## diamond (C), substitutional vanadium, charge 0, spin 1/2, about D2d symmetry, nucleus: V with 12 C at 1.81 to 2.58 Å, part of the defect and with the most spin
DD-PBE0 on HSE06 geometries results
remark: not checked against measurements
⁵¹V nuclear quadrupole coupling constant (NQCC): -6.17 MHz

## initially bare Si(111), with adatoms and rest atoms (2×2), after adsorbing 5.9 HBr per nm², removal of one surface atom as SiBr2(g), 1.53 nm² cell
r²SCAN+rVV10 results
remark: not checked against measurements; a rebuilt layer, which a real surface needn't reach; an upper bound
energy required for removal at the least strongly held site found, any ligands being taken from the surface: 1.98 eV

## reaction SiH3N(CH3)2* → SiH2N(CH3)2* + H* on Si-terminated PtSi(011) (axes b < a < c) precovered with 3.8 PF3 per nm², supercell area of 1.58 nm²
RPBE//rev-vdW-DF2 results
remark: the layer rearranges into a lower form than its reference; counts from the reactant's rearranged layer; the reactant is unbound in this method, so this means little
activation energy from the adsorbed reactant: 0.91 eV

## AlSc (space group No. 221), freestanding 0.72 nm thick membrane with (110) surface orientation, made, 3 atomic layers thick, [1-10] transport direction, T = 300 K
PBEsol on rescaled r²SCAN geometries results
remark: not checked against measurements
ballistic conductance per unit width at E − E_F = -0.2 eV: 5.72 G₀/nm
ballistic conductance per unit width at E − E_F = -0.1 eV: 5.87 G₀/nm
ballistic conductance per unit width at E − E_F = +0.1 eV: 5.11 G₀/nm
ballistic conductance per unit width at E − E_F = +0.2 eV: 5.51 G₀/nm

## substitutional F impurity at a lattice site 0.3 Å beneath the (10-11) surface of Ru, optimized geometry has F off its nominal site
rev-vdW-DF2 results
perpendicular height of fluorine measured from the outermost atoms of the clean surface: 1.50 angstrom
deviation of the fluorine atom from the regular lattice position: 2.34 angstrom
closest fluorine–ruthenium contact distance: 2.10 angstrom
q_Bader(F): -0.62 e
maximum relaxation distance of any host atom: 0.07 angstrom

## Ge(111), with one H on each top Ge atom, etch step (*Ge)SiH2Cl + HF(g) → *GeH + SiH2ClF(g) (HF breaking the last Si-Ge back bond), 1.25 nm² cell
transition-state theory on HSE06-D3(BJ)//r²SCAN+rVV10 results
remark: r2SCAN+rVV10 missed its lab check on barriers
log10 of the reaction rate per free site in s⁻¹ from the gas phase at 1 Torr and 25 °C: -20.4
log10 of the reaction rate per free site in s⁻¹ from the gas phase at 1 Torr and 250 °C: -10.5
log10 of the reaction rate per free site in s⁻¹ from the gas phase at 1 Torr and 600 °C: -5.1
log10 of the rate constant in s⁻¹ for passage from the adsorbed state through the TS at 25 °C: -14.4
log10 of the rate constant in s⁻¹ for passage from the adsorbed state through the TS at 250 °C: -3.3

## IrCl(CO)3 on CH3/Ir(111) at a precoverage of 5.8 CH3/nm², supercell area of 1.03 nm²
RPBE//rev-vdW-DF2 results
remark: the same calculation in rev-vdW-DF2 missed its lab check on clean surfaces; an adsorbed state may be short-lived
adsorption energy E_ads (negative = bound): 0.29 eV

## CHOH* → CH* + OH* step on Al-terminated D0₂₃ ZrAl3(110)
harmonic transition-state theory on optB88-vdW//rev-vdW-DF2 results
remark: the same calculation in rev-vdW-DF2 missed its lab check on barriers
log₁₀ of the forward rate constant k_f (s⁻¹) at 200 °C: 11.0
log₁₀ of the forward rate constant k_f (s⁻¹) at 300 °C: 11.2
log₁₀ of the forward rate constant k_f (s⁻¹) at 400 °C: 11.4
base-10 logarithm of the per-site reverse rate constant in s⁻¹ at 300 °C and unit coverages: -8.8

## gaseous AlH2(NCO), name: dihydrido(isocyanato)aluminium
binary-encounter-Bethe (BEB) theory on G0W0 levels//ωB97X-D3(BJ) results
remark: not checked against measurements
total electron ionization cross section at 100 eV: 8.04 Å²
total electron ionization cross section at 200 eV: 6.48 Å²
total electron ionization cross section at 500 eV: 3.85 Å²
total electron ionization cross section at 1000 eV: 2.35 Å²

## quartz (SiO2) (space group No. 154), Ga_{Si}–Li_{i} complex, charge state 0
r2SCAN meta-GGA results
remark: such values missed their lab check
O 1s ΔBE (initial state, defective minus perfect crystal, 2-atom average at 1.3 Å from the defect center): -0.47 eV
O 1s initial-state CLS (binding-energy scale, perfect-crystal reference) of one atom at a distance of 2.7 Å from the defect centre: -0.87 eV
Si 2p ΔBE (initial state, defective minus perfect crystal, 2-atom average at 2.8 Å from the defect center): -0.28 eV
O 1s initial-state CLS (binding-energy scale, perfect-crystal reference) of one atom at a distance of 2.8 Å from the defect centre: -0.88 eV
O 1s ΔBE (initial state, defective minus perfect crystal, 2-atom average at 3.1 Å from the defect center): 0.77 eV
O 1s ΔBE (initial state, defective minus perfect crystal, 2-atom average at 3.6 Å from the defect center): -0.02 eV

## gas-phase dissociation Pt(vtms)(CO)2⁻ → Pt(vtms)(CO)⁻ + CO, vtms: vinyltrimethylsilane
ωB97M-V//ωB97X-D3(BJ) results
remark: not checked against measurements
dissociation energy at 0 K: 0.88 eV

## amorphous oxide of In and Zn in the atomic ratio 2:1, O atom (neighbours In at 2.04 Å (which has 5 O), In at 2.12 Å (6 O), In at 2.30 Å (6 O), In at 2.42 Å (6 O)), non-defective cell, melt-quench realization 2, spectrum broadened by 1 eV, photon energies calibrated using the experimental ZnO peak
r²SCAN with a full core hole results
remark: not checked against measurements; a learned potential made the glass
X-ray absorption cross-section σ at O K-edge peak 1 of 3: 0.86 Mb
maximum cross-section σ_max of O K-edge absorption peak 2 of 3: 0.65 Mb
absolute height of the 3rd of 3 oxygen K-edge absorption peaks: 0.85 Mb

## amorphous In-Ga-Zn oxide (In:Ga:Zn = 10:1:1), O atom (neighbours In at 2.06 Å (which has 5 O), In at 2.09 Å (6 O), In at 2.09 Å (6 O); 2.95 Å from the defect) at an O vacancy (charge 0; the missing O was bonded to 4 In; nearest metals In at 1.7 Å, In at 2.0 Å, In at 2.5 Å, In at 2.9 Å and Zn at 3.7 Å)
LAK ΔSCF on r²SCAN geometries results
remark: not checked against measurements; a learned potential made the glass
O 1s XPS binding energy shift vs. the mean over O atoms in the defect-free film: 0.01 eV

## wurtzite AlN (space group P63mc), Ir on Al's site, charge 0, spin 1, about C3v symmetry, nucleus: Al with 4 N at 1.85 to 1.89 Å, 3.16 Å from the atom with the most spin, mean of 6 alike
r²SCAN on HSE06 geometries results
²⁷Al quadrupolar coupling constant: -2.81 MHz
N↑ − N↓ in the atom's Voronoi cell: 0.019 electrons

## zinc-blende GaP (space group F-43m), S on P's site next to S on P's site, charge +1, spin 1/2, about C2v symmetry, nucleus: S with 4 Ga at 2.38 to 2.53 Å, part of the defect, 2.53 Å from the atom with the most spin, mean of 2 alike
DD-PBE0 on HSE06 geometries results
remark: this charge is never the stable one; the isotropic part lacks core polarization
isotropic ³³S hyperfine constant: 113 MHz
anisotropic ³³S hyperfine parameter b (A∥ = a + 2b): 5.90 MHz

## short-circuited Mo(110)/wurtzite Al0.67Sc0.33N(0001)/Mo(110) capacitor, 8 cation planes thick, ordered alloy with zigzag chains of the rarer cation, bcc Mo strained to fit the film, single domain, with 1/3 O added for each outermost cation at its top interface, polarized away from the top interface
r²SCAN+rVV10 results
remark: not checked against measurements; an interface reacted
out-of-plane electric field E_z inside the film (negative if antiparallel to P): 0.0 MV/cm